[r2SCAN meta-GGA] amorphous InGaZnO4 (cooled at 270 K/ps), Zn atom (bonded to 5 O; 3.94 Å from the defect) at an O vacancy holding two H (charge +2; as one H on metal and a hydroxyl; the missing O was bonded to 2 Ga and 1 Zn; nearest metals Ga at 1.8 Å, Zn at 1.9 Å, Ga at 2.4 Å, In at 2.8 Å and Zn at 3.6 Å) (remark: such values missed their lab check; a learned potential made the glass; includes a lasting rearrangement of the glass): ⁶⁷Zn C_Q = -19.9 MHz, EFG asymmetry parameter η = 0.42
[r2SCAN meta-GGA] a-In–Ga–Zn–O with cation ratio In:Ga:Zn = 1:3:6, Zn atom (neighbours O at 1.82, 1.91 and 1.94 Å; nearest metal Zn at 2.87 Å; 2.49 Å from the defect) at interstitial H (charge +1; as a hydroxyl; nearest metals Zn at 2.4 Å, Zn at 2.5 Å, Zn at 2.5 Å, Zn at 2.6 Å and Ga at 2.8 Å) (remark: not checked against measurements; a learned potential made the glass; without the cell's charged background, about 0.2 eV higher per unit of positive charge; with the core hole its sign may differ): initial-state Zn 1s core-level binding energy shift relative to the Zn average in the defect-free film = 1.27 eV, Zn 1s binding energy shift in the initial-state approximation, relative to the same atom without the defect = 0.55 eV
[PBEsol ΔSCF on r2SCAN+rVV10 geometries] bare NiAl(110), O atom (bonded to 2 Al and Ni of the surface; one of 2 alike) of reacted O2 (split into 2 × O (on Al and Ni)), coverage 1.08 per nm² (remark: not checked against measurements; other products may be lower): XPS chemical shift of O 1s vs. O bonded to 2 H in H2O(g) (adsorbate-free surface work function added) = -5.16 eV
[ωB97M-V//ωB97X-D3(BJ)] gas-phase dissociative electron attachment e⁻ + SiCl2(OMe2) → SiCl(OMe2) + Cl⁻ (remark: not checked against measurements): thermochemical reaction threshold ΔE(0 K) = 0.95 eV
[r2SCAN+rVV10] rutile TiO2, (111) film at -2% biaxial strain, space group C2/m, the ideal rutile cell's axes a ≤ b (remark: not checked against measurements; functionals disagree on whether it's polar; undoped rutile TiO2 comes out much too soft): formal-charge ionic polarization = 0.0 μC cm⁻²
[ωB97M-V/SMD//B3LYP-D4] aqueous Al-O scission with NH3 as the etching species (Al(OH)2(H2O)-OAl(OH)2(H2O) cluster for Al2O3), 3 further explicit waters, etchant at 1 mol/L, a path on which the metal first binds the new group (remark: this method missed its lab check; includes the metal's uptake of water; the metal may hold too few waters; forms with a further bridge, which can be much lower, were left out): electronic energy of the pre-reaction complex with respect to the separated reactants = -111.0 kJ mol⁻¹, ΔE‡_el (separated reactants → TS1, Al-N bond formation) = -63.8 kJ mol⁻¹, E_el(intermediate) − E_el(separated reactants) with the bond intact and a new non-H2O ligand on the metal = -104.3 kJ mol⁻¹, electronic energy of the second saddle point (Al-O breaking) relative to the separated-reactant asymptote = -63.7 kJ mol⁻¹, electronic energy of the post-reaction complex with respect to the separated reactants = -79.3 kJ mol⁻¹
[HSE06 ΔSCF on r2SCAN+rVV10 geometries] gaseous hafnium tetrachloride (HfCl4), Cl atom (bonded to Hf; one of 4 alike), isolated molecule (remark: its lab check passed, but lacked some of these elements): Cl 2p3/2 ionization potential (IP, relative to vacuum, aligned to one experimental line) = 206.15 eV, Cl 2p3/2 core-level shift (CLS) from the line of Cl bound to H in gas-phase HCl = -1.24 eV
[r2SCAN meta-GGA] In2O3 (amorphous), In atom (neighbours O at 2.09, 2.13, 2.15, 2.19, 2.24 and 2.47 Å; nearest metal In at 3.27 Å; 5.08 Å from the defect) at an O vacancy (charge +1; the missing O was bonded to 4 In; nearest metals In at 2.0 Å, In at 2.3 Å, In at 2.4 Å, In at 2.8 Å and In at 4.0 Å) (remark: a learned potential made the glass; it may ionize in a larger cell; this form is never the stable one in HSE06): integrated s spin density within the atom's PAW sphere = 0.003 electrons, atomic p spin population (PAW sphere) = 0.003 electrons, on-site d spin population (PAW sphere) = 0.002 electrons
[transition-state theory on ωB97M-V//r2SCAN+rVV10 with a CCSD(T) cluster correction] (2×1)-reconstructed Si(100) carrying one H on every dimer atom, etch step (*O)(*Si)(*SiH)SiF + HF(g) → (*O)(*SiH)SiF2 + *SiH (HF breaking the Si-Si back bond; O inserted in one of its back bonds), 1.18 nm² cell (remark: r2SCAN+rVV10 missed its lab check on barriers): log10 of the rate in s⁻¹ at which a free site reacts over the barrier with the gas at 1 Torr, 25 °C = -22.3, log10 of the rate in s⁻¹ at which a free site reacts over the barrier with the gas at 1 Torr, 250 °C = -11.4, log10 of the rate in s⁻¹ at which a free site reacts over the barrier with the gas at 1 Torr, 600 °C = -5.5, log10 of the kinetic constant in s⁻¹ for the adsorbed molecule passing over the barrier at 25 °C = -18.5, log10 of the kinetic constant in s⁻¹ for the adsorbed molecule passing over the barrier at 250 °C = -5.2, log10 of the kinetic constant in s⁻¹ for the adsorbed molecule passing over the barrier at 600 °C = 1.9
[HSE06 hybrid DFT] quartz (SiO2) (P3221), Si(i), net spin 0 μB at charge +2 and 1 μB at charge +1, in a metastable form at charge +2 (remark: such energies were too low in their lab check): E_em^vert (e⁻ capture, initial q = +2) = 1.63 eV, vertical absorption energy for exciting an electron from the defect at charge +1 to the conduction band = 6.51 eV, vertical luminescence energy for valence-band hole capture, initial defect charge +1 = 1.31 eV, vertical excitation energy from the VBM to the defect level, initial charge state +2 = 6.19 eV
[rev-vdW-DF2//r2SCAN+rVV10] amorphous Si3N4 with 4.3 NH2 and 4.3 NH per 100 Å² of surface, MoO2Cl2 adsorbed on a full inhibitor layer of 1,2-ethanedithiol (bound by ethanedithiol + NH2* → C2H5S2* + NH3; 3.4 per nm²), less one molecule per cell,, 1.16 nm² cell (remark: not checked against measurements; one patch of a glass that a learned potential made; the reference layer relaxed to a lower form; the slab has a lower form): adsorption energy for molecular (undissociated) adsorption, negative if favorable = -0.68 eV
[LDA on r2SCAN+rVV10 geometries] Mo/o-Hf0.5Zr0.5O2/Mo stack in short circuit ((001)-oriented Pca2_1 film, (110)-oriented metal), 8 cation planes thick, ordered alloy, bcc Mo strained to fit the film, abrupt single-domain model, polarization counted from cubic fluorite, with Al in place of all the outermost cations and 1/2 O removed for each outermost cation at its top interface, polarized away from the top interface (remark: the same calculation in HSE06 missed its lab check): electron injection barrier at the electrode from which the polarization points away = 2.33 eV, electron SBH at the interface on the head side of the polarization vector = 1.17 eV, φ_Bp at the interface where P points from the electrode into the film = 1.66 eV, depth of the valence-band maximum below the electrode Fermi level (P toward the interface) = 2.81 eV
[DD-PBE0 on HSE06 geometries] ZrHfO4 (Pc), La(Zr), polar orthorhombic phase, Hf and Zr in alternate (001) planes, charge +2, spin 3/2, about C1 symmetry (remark: a lower, rearranged state exists; the ground state is unsure; the defect's images may have set the spin's place): N↑ − N↓ summed over all Hf atoms = -0.04 electrons, N↑ − N↓ summed over all La atoms = 0.04 electrons, N↑ − N↓ summed over all O atoms = 3.05 electrons, N↑ − N↓ summed over all Zr atoms = -0.06 electrons
[rev-vdW-DF2//r2SCAN+rVV10] clean TiN(100), reaction Ru(EtCp)(dmpd) → Ru(EtCp)* + dmpd* (Ru(EtCp)(dmpd) = (2,4-dimethylpentadienyl)(ethylcyclopentadienyl)ruthenium) at a full inhibitor layer of ethanol (bound by EtOH → C2H5O* + ½ H2; 6.7 per nm²), 1.78 nm² cell (remark: not checked against measurements; a surface atom is drawn up, over an unknown barrier; from a constrained structure, not a true saddle): apparent barrier (transition state vs. separated reactants) = 7.11 eV, E_a from the adsorbed state = 7.59 eV, transition-state energy difference between the inhibited and uninhibited surfaces (inhibited − uninhibited, each at its best site) = 6.74 eV
[ωB97M-V/C-PCM//B3LYP-D4] aqueous cleavage of the Si-O bond of Si(CH=CH2)(OH)2-OSiH3 (a cluster model of a low-k film or a silane's monolayer) by water (helped by H3PO4), 3 further explicit waters, etchant at 1 mol/L, associative path (remark: this method missed its lab check; in ωB97M-V/SMD it lies below a neighboring minimum, so is no barrier from that side): relative Gibbs energy of TS2 (hydrogen transfer, 25 °C, separated reactants as zero) = 85.8 kJ mol⁻¹
[HSE06 + Boltzmann transport with a constant relaxation time] Pt3Sc2Si2 (Pbam), r2SCAN structure, axes c < a < b (remark: the same calculation in r2SCAN missed its lab check on Hall coefficients for a constant mean free path; the mean Hall coefficient's sign depends on the scattering that is assumed; so anisotropic that a polycrystal's value can lie far from the mean): ordinary Hall coefficient for B ∥ a and ω_cτ ≪ 1 at 295 K (R_H < 0 for electrons) = 33.2 ×10⁻¹⁰ m³/C, normal Hall coefficient at 295 K (low field along b, negative for n-type conduction) = -11.5 ×10⁻¹⁰ m³/C, low-field ordinary Hall coefficient R_H at 295 K for B ∥ c = 6.67 ×10⁻¹⁰ m³/C, ordinary Hall effect (OHE) coefficient averaged over orientations at 295 K (weak field, negative for electrons) = 9.46 ×10⁻¹⁰ m³/C
[TASK] O vacancy–NH complex near the amorphous SiO2/amorphous InGaZnO4 interface (model 2), 0.5 Å into the amorphous InGaZnO4 from interface 1 (remark: one site in one model; a metastable level in HSE06; the glass itself may hold the carrier; the passivant doesn't stay bonded at the defect; includes a wider rearrangement of the stack; the same calculation in HSE06 missed its lab check): thermodynamic transition level ε(+3/+2) relative to the valence band maximum of amorphous InGaZnO4 = 0.18 eV
[DD-PBE0 on HSE06 geometries] sapphire (Al2O3), Cu(Al), charge -1, spin 1/2, about C1 symmetry, nucleus: Al with 6 O at 1.84 to 1.98 Å, 3.54 Å from the atom with the most spin (remark: the isotropic part lacks core polarization): isotropic ²⁷Al HFCC = 2.37 MHz, axial part b of the aluminum-27 hyperfine interaction (A∥ = A_iso + 2b) = 0.69 MHz
[r2SCAN-D4//ωB97X-D3(BJ)] the gas-phase ion-pair formation e⁻ + Me2CO → CH3CO⁺ + CH3⁻ + e⁻, parent molecule: acetone (remark: not checked against measurements): thermochemical reaction threshold ΔE(0 K) = 10.49 eV
[RPBE//r2SCAN+rVV10] hydroxylated wurtzite ZnO(0001) with 5.6×10¹⁴ cm⁻² bridging OH groups, reaction O-H* + SiMe3(NMe2) → O-SiMe3* + HNMe2 (first ligand exchange), 1.08 nm² cell (remark: not checked against measurements; a more strongly bound state lies off this path; the polar slab has an unscreened field): adsorption energy of the reactant before it reacts (negative values mean binding) = 0.41 eV
[r2SCAN with HSE06 band edges] GeSi3 (P-4m2), P(Ge), an ordered alloy (remark: a further charge may be stable; this method missed its lab check): maximum stable charge state = 1 e, lowest charge state that is stable = 0.00 e
[PBE0-D3(BJ)] gas-phase reaction InMe3 + NH3 → InMe2(NH2) + CH4 (remark: not checked against measurements; the barrier from the reactants' complex may be much higher): enthalpy of activation at 298 K (one step, relative to separated reactants) = 59.0 kJ mol⁻¹, Eyring activation entropy of one step at 298 K and 1 bar, with separated reactants as reference = -149 J/(mol K)
[r2SCAN-D4/SMD//B3LYP-D4] rupture of the silicon–oxygen bond of the low-k organosilicate model compound Si(CH3)(OH)2-OSiH3 by the NH2O⁻ anion in an aqueous medium, 3 further explicit waters, etchant at 1 mol/L, associative path (remark: this method missed its lab check; the change with temperature is unreliable): common logarithm of the transition-state theory (TST) rate per bond per second in 1 molar etchant at 80 °C = 3.7
[DFT (PBEsol)] 8-formula-unit CaTiO3 perovskite supercell with 3 La substituted for Ca and 3 Al for Ti, one quasi-random cell, stress-free, space group P1, pseudocubic axes a ≤ b ≤ c, single domain at 0 K and fixed strain (remark: the same calculation in r2SCAN+rVV10 missed its lab check; the perovskite cell's tilts and polarity may come from its cation order; the cell is polar, so this may be a frozen ferroelectric's response; r2SCAN+rVV10 overestimates undoped CaTiO3's permittivity): effective k value along a over ±1 MV/cm = 71.7, ΔP_a at E = 1 MV/cm (stiffer polarity) = 6.17 μC cm⁻², energy stored per unit volume at 1 MV/cm along a, in the less easily polarised sense = 2.92 J/cm³, induced polarization P_ind (1 MV/cm, E ∥ a, softer sense) = 6.36 μC cm⁻², stored energy density at 1 MV/cm along a (softer field polarity) = 3.02 J/cm³